DFT results

With r²SCAN+rVV10, we obtain for a rearranged form of amorphous Si3N4 with NH2 and NH, after adsorbing 0.9 HCl per nm² (1.16 nm² cell) (remark: a rebuilt layer, which a real surface needn't reach; one patch of a glass that a learned potential made) a number of severed backbonds in the slab cell of 5.
Calculations on a slab model of the monoclinic HfO2 (110) surface (P21/c, free-standing, 8 cation layers) (with 1 × (O replaced by NH) on each face per 38 Å² cell) with r²SCAN on r²SCAN+rVV10 geometries (remark: not checked against measurements) yield a surface energy γ (mean of both faces, relative to the crystal and free NH3 and H2O at 0 K) of 2.17 J/m², an excess energy over the bulk monoclinic (P21/c) polymorph and free NH3 and H2O molecules at 0 K of 639.7 meV per cation and a ΔE per O → NH substitution vs. the bare slab (NH3 in, H2O out, negative if favorable) of 1.187 eV.
Calculations on the etch step (*O)SiF3 + MeOH(g) → *OH + SiF3(OCH3)(g) (MeOH breaking the last Si-O back bond; once the site has reacted with 2 HF) on α-cristobalite SiO2(101) with 4.9 single silanols per nm² (1.63 nm² cell) with HSE06-D3(BJ)//r²SCAN+rVV10 (remark: the saddle covers only a later part of the step) yield a calculated transition-state bandgap of the thin slab with surface states of 7.43 eV.
With PBEsol on r²SCAN+rVV10 geometries, we obtain for substitutional Y_Hf defect at the (100) 180° domain wall of Pca2_1 Hf0.5Zr0.5O2 (with the tetragonal pattern kept and the polar layers in register, cations ordered in planes that alternate along c, charge -1, defect at (0, 0, 0) of the non-polar parent's cell, one defect per 51 Å² of wall) (remark: not checked against measurements; the two domains differ here, though by symmetry they shouldn't; the fixed cell favours places midway through a step; uncorrected for its images' field, which can attract the wall) a defect binding energy at the domain wall, where positive values favour binding of -0.031 eV.